Simulation summary

With r²SCAN, we obtain for ordered Hg₀.₂₅Zn₀.₇₅Te(103) surface [#121] a surface formation energy of 0.39 J/m2.